[MACE-MPA-0 (machine-learned potential)] zinc-blende AlP in F-43m, -0.5% biaxial strain in the (110) plane: E(ε) − E(0) = 0.595 meV per atom, mean in-plane stress (negative in compression) = -0.922 GPa
[r2SCAN+D3(BJ)] Bi2Te2Se, free-standing 2D crystal, biaxial in-plane strain ε = +1%: E(ε) − E(0) = 1.519 meV per atom, average in-plane stress σ_2D (+ tensile, − compressive) = 0.799 N/m
[MACE-MPA-0 (machine-learned potential)] L12 NiAu3, -1.5% uniaxial strain parallel to [110]: E(ε) − E(0) = 1.295 meV per atom, tension-positive uniaxial stress = -1.772 GPa
[PET-OMAD-S (machine-learned potential)] ZrSn2PtSe8, sheet, +1.5% biaxial strain in its plane: E(ε) − E(0) = 3.768 meV per atom, average in-plane stress σ_2D (+ tensile, − compressive) = 0.964 N/m